Calculated properties

With r2SCAN, we obtain for orthorhombic HfMnSb [Pnma] a maximum local magnetic moment of 3.37 μB, a saturation magnetization of 0.00 T, an absolute DOS spin polarization at EF of 0.0 % and a FM stabilisation energy against the most favourable competing order of -45 meV per magnetic atom. With PBEsol, we obtain for monoclinic NaMgCd3P3 [P21/m] a theoretical density of 4.53 g cm⁻³.